Calculated properties

Calculations on the (0001) facet of Rh3Ru4 [P6_3/m] (10.7 Å film) with HSE12 yield a calculated band-gap energy of 0.00 eV.

Calculations on B2 ThSe with HSE yield a calculated band-gap energy of 0.00 eV. When ThSe (Fm-3m) is measured, the band gap is 0 eV (a metal, no gap).

Calculations on the (100) facet of Mo5Sc [C2/m] (9.6 Å film) with GGA-PBEsol yield a calculated band-gap energy of 0.00 eV.

With HSE, we obtain for the (11-20) facet of ScMgS2 [R-3m] (5.4 Å film) a calculated band-gap energy of 0.00 eV.

With optB88-vdW, we obtain for Ca3AuIn3SiGe [P-6] a calculated band-gap energy of 0.00 eV.

Calculations on the (001) facet of InAu [Cmcm] (8.5 Å film) with r²SCAN yield a calculated band-gap energy of 0.00 eV. When bulk InAu (phase not stated) is measured, the band gap is 0 eV (a metal, no gap).

With HSE, we obtain for Bi4Pt2Rb3Cs [Amm2] a calculated band-gap energy of 0.82 eV.

Calculations on a (100) film of FeCo4Ge (about 15 Å thick (on the ordered crystal's own axes), with Pt for the outermost Co) with HISS yield a calculated band-gap energy of 0.00 eV.

With HISS+SOC, we obtain for the (10-10) facet of Sr3P2 [P-3m1] (4.4 Å film) a calculated band-gap energy of 0.00 eV.

With LDA, we obtain for HgSe [Cmc21] a calculated band-gap energy of 0.00 eV. In the lab, HgSe (F-43m) shows a band gap of 0.0 eV (zero-gap material).

Calculations on Bi2Hf2CdMg [Cmcm] with EV93 yield a calculated band-gap energy of 0.00 eV.

Calculations on the (010) facet of GaHf5 [Cmmm] (19.6 Å film) with r²SCAN yield a calculated band-gap energy of 0.00 eV.